DFT results

With HSE06 on r²SCAN geometries, we obtain for a Zn atom (bonded to 4 O at 1.92 to 2.32 Å) in amorphous In-Ga-Zn oxide (In:Ga:Zn = 2:1:3) (defect-free, quenched sample 6) (remark: such values missed their lab check; a learned potential made the glass) a quadrupole coupling C_Q of ⁶⁷Zn of 33.8 MHz.

Calculations on a surface O atom (bonded to H and 2 La, and to Hf of the adsorbate; 0.2 Å above the adsorbate-free surface's top heavy atom) beside the adsorbed product of the step O-Hf(NEtMe)3* + H2O → O-Hf(NEtMe)2(OH)* + HNEtMe (earlier: Hf(NEtMe)4 binds at O-H and loses NEtMe as HNEtMe) on hydroxylated hexagonal La₂O₃(0001) surface at a coverage of 10.0 OH nm⁻² (adsorbed at an areal density of 0.83/nm²) with HSE06 ΔSCF on r²SCAN+rVV10 geometries (remark: its lab check passed, but had no case like this; one of several forms of this termination; the surface is metastable, as it has a lower form; the product may have lower forms; a little less sure, as it converged slowly) yield a core-level O 1s binding energy (from the vacuum level of the adsorbate-free surface, calibrated to one measured line) of 535.08 eV.

With ωB97M-V/C-PCM//B3LYP-D4, we obtain for F⁻-induced cleavage of the Si-C bond of SiF₃-CH₂F in water (cluster model of an as-deposited or plasma-treated low-k film) (1 M etchant, 3 more waters treated explicitly, associative channel) (remark: this method missed its lab check; no saddle was found, so a constrained structure stands in for it) a Gibbs energy of the first transition state relative to the separated reactants (Si-F forms, 25 °C) of 38.4 kJ/mol.

Calculations on the Ga_Si–Cᵢ center in 4H-silicon carbide (4H polytype, charge 0, spin 1/2, on the quasi-cubic site of Si, about Cs symmetry, nucleus: Si with 4 C at 1.86 to 1.90 Å, 3.27 Å from the atom with the most spin, mean of 2 alike) with DD-PBE0 on HSE06 geometries (remark: rough, as it's sensitive to the k-mesh; the isotropic part lacks core polarization) yield an isotropic ²⁹Si hyperfine coupling a of -12.1 MHz and an axial ²⁹Si hyperfine coupling b (A∥ = a + 2b) of -0.18 MHz.

With r²SCAN on HSE06 geometries, we obtain for the Ca_Hf–N_O center in monoclinic hafnium oxide (No. 14) (charge +1, spin 1, on the O site with 3 Hf at a mean 2.08 Å, about C1 symmetry, nucleus: Ca with 6 O at 2.14 to 2.43 Å and 1 N at 2.37 Å, part of the defect, 2.37 Å from the atom with the most spin) a quadrupole coupling eQVzz/h of ⁴³Ca of -2.93 MHz and a net spin on the atom (in its Voronoi cell) of 0.022 electrons.

Calculations on an O atom (bonded to 1 Ti at 1.95 Å and 3 Hf at 2.03 to 2.70 Å; 2.8 Å from the defect's centre; 1.9 Å into the amorphous HfO2 from the electrode's outer plane) at interstitial N (0.3 Å outside the electrode's outer plane) in a stack of metal-insulator-metal stack (amorphous HfO₂, Ti₃AlC(001) electrodes) with PBEsol ΔSCF on r²SCAN geometries (remark: atoms' shifts narrowly missed their lab check; one small model of the interface; the stack's own moments are left out; the oxide's binding energies are probably too high) yield a core-level O 1s binding energy (from the Fermi level, calibrated to one measured line) of 531.25 eV.

With detailed balance with unit sticking on rev-vdW-DF2, we obtain for Ru(CO)₄ on the Al/Ru-terminated (110) surface of RuAl (remark: this method missed its lab check on binding energies; a bond is so stretched that an adsorbate may be little more than its pieces; a ligand is bound by another atom than usual) a log10 of the desorption rate constant in s⁻¹ (200 °C) of -35.9, a log10 of the desorption rate constant in s⁻¹ (300 °C) of -26.0 and a log10 of the desorption rate constant in s⁻¹ (400 °C) of -19.1.

Calculations on the reaction H2S → SH* + H* (dissociative adsorption) on unpassivated GaAs(110) surface (1.35 nm² slab cell) with transition-state theory on rev-vdW-DF2//r²SCAN+rVV10 (remark: r2SCAN+rVV10 missed its lab check on barriers) yield a log10 of the rate of crossing the barrier in s⁻¹ (from the gas at 1 Torr, per free site, 100 °C) of -1.0, a log10 of the rate of crossing the barrier in s⁻¹ (from the gas at 1 Torr, per free site, 200 °C) of -0.3, a log10 of the rate of crossing the barrier in s⁻¹ (from the gas at 1 Torr, per free site, 300 °C) of 0.1, a log10 of the rate of crossing the barrier in s⁻¹ (from the gas at 1 Torr, per free site, 400 °C) of 0.4, a log10 of the rate constant of crossing the barrier in s⁻¹ (from the adsorbed state, 100 °C) of 0.7 and a log10 of the rate constant of crossing the barrier in s⁻¹ (from the adsorbed state, 200 °C) of 3.3.

With RPBE, we obtain for Sb migration along the Ti-terminated Rh(111)/TiN(111) coincidence interface (16:13 surface unit cells, twist angle 13.9°, in-plane strain in TiN of -0.4% and -0.4%) (remark: the same calculation in r2SCAN missed its lab check; an idealized interface) a migration barrier of the pair of substitutional Sb and a vacancy on Rh sites (along [-101]) of 1.78 eV and a migration barrier of the pair of substitutional Sb and a vacancy on Rh sites (along [1-21]) of 1.78 eV.

With LC-ωPBE-D3(BJ)/SMD//B3LYP-D4, we obtain for the aqueous reaction NH2OH + SiH2(OH)(SiH3) → SiH2(OH)(ONH2) + SiH4 (undissociated molecules at 1 mol/L in pure water, no explicit solvent) (remark: checked against only a few measurements) a Gibbs energy of reaction at 25 °C of -92.3 kJ/mol.

With r2SCAN, we obtain for tantalum trialuminide (TaAl₃) (No. 139) (D022 structure, shear on the (001) plane in the [110] direction, remaining stresses relaxed to zero) (remark: past the first instability in r2SCAN) a shortest Ta-Al distance (among the unstrained crystal's neighbours, at the highest stress) of 2.7 Å, a longest Ta-Al distance (among the unstrained crystal's neighbours, at the highest stress) of 3.23 Å, a shortest Al-Al distance (among the unstrained crystal's neighbours, at the highest stress) of 2.64 Å and a longest Al-Al distance (among the unstrained crystal's neighbours, at the highest stress) of 3.20 Å.

With PBEsol at r²SCAN's lattice, we obtain for the S_Si–Sb_Si center in c-silicon (charge +1, C3v symmetry, atom: the defect's S, with 3 Si as neighbours) a single-atom (Einstein) wavenumber (stiffest axis, with all other atoms held, 64-site cell, one k-point) of 295 cm-1.

With HSE06, we obtain for a single Ge vacancy in the near-interface region of SiO₂ on (001)-oriented Ge (depth 3.4 Å in Ge (interface 1), site coordinated by 4 Ge) (remark: one site in one model; one charge is only metastable; not converged with the cell's size; this method missed its lab check) a transition level above valence band of amorphous SiO2 (-3/-4) of 4.46 eV and a transition level below conduction band of amorphous SiO2 (-3/-4) of 3.02 eV.

Calculations on a Na_In center in zinc-blende indium phosphide (No. 216) (charge -1, spin 1/2, about C3v symmetry, nucleus: In with 4 P at 2.55 to 2.56 Å, 6.18 Å from the atom with the most spin, mean of 3 alike) with HSE06 (remark: the isotropic part lacks core polarization) yield an isotropic ¹¹⁵In hyperfine coupling a of -0.65 MHz and an axial ¹¹⁵In hyperfine coupling b (A∥ = a + 2b) of 4.16 MHz.

Calculations on a C atom (in CH3N; bonded to 3 H and N) of the adsorbed product of the step NMe2* → NMe* + CH3* (earlier: NMe2 is adsorbed alone) on bare W(110) (coverage 0.88 per nm²) with r²SCAN on r²SCAN+rVV10 geometries (remark: the product may have lower forms) yield a Bader charge of C (ground state) of 0.29 e, a Bader charge of C (with the core hole, counting its charge) of -0.76 e and an adsorbate's gain of Bader electrons with the core hole (which overstates the charge transfer) of 0.53.

With rev-vdW-DF2, we obtain for Ni(acac)2 adsorbed on Al/Ni-terminated NiAl(110) precovered with 11.0 H per nm² (1.64 nm² cell, acac: acetylacetonate) (remark: this method missed its lab check on clean surfaces) an adsorption energy (negative if bound) of -1.71 eV and a change in adsorption energy from the clean surface (positive if weaker) of 0.06 eV.